DFT results

Task: estimate the r2SCAN+rVV10 shifted to the HSE06 gap result for C12H8N4NiO2 (space group P21/c, #14).
Answer: long-wavelength refractive index 1.86, optical permittivity ε_opt 3.46, refractive index at a wavelength of 589 nm 1.94, long-wavelength birefringence 0.306, Δn(589 nm) 0.348 and V_d 12

Task: estimate the r2SCAN+rVV10 shifted to the HSE06 gap result for CsLuSe2 (cesium lutetium selenide) (space group P63/mmc, #194).
Answer: long-wavelength refractive index 2.31, optical permittivity ε_opt 5.34, refractive index at a wavelength of 589 nm 2.45, long-wavelength birefringence 0.054, Δn(589 nm) 0.075 and V_d 12

Q: What does r2SCAN shifted to the HSE06 gap give for Rb2PaUO6 (rubidium protactinium uranium oxide) (space group P4/mmm, #123)?
A: The long-wavelength refractive index is 1.95, the optical permittivity ε_opt is 3.79, the refractive index at a wavelength of 589 nm is 1.98, the long-wavelength birefringence is 0.000, the Δn(589 nm) is 0.000 and the V_d is 39.

Q: What does r2SCAN+rVV10 shifted to the HSE06 gap give for CsIn2AcBr6 (cesium indium actinium bromide) (space group R3, #146)?
A: The long-wavelength refractive index is 1.95, the optical permittivity ε_opt is 3.81, the refractive index at a wavelength of 589 nm is 2.04, the long-wavelength birefringence is 0.022, the Δn(589 nm) is 0.024 and the V_d is 15.